Computed values

At the r2SCAN level, LaZn on top of a-Al<sub>2</sub>O<sub>3</sub> (remark: a learned potential made the glass; this method failed a lab check: effective work function on HfO₂) shows an effective work function of 3.39 eV.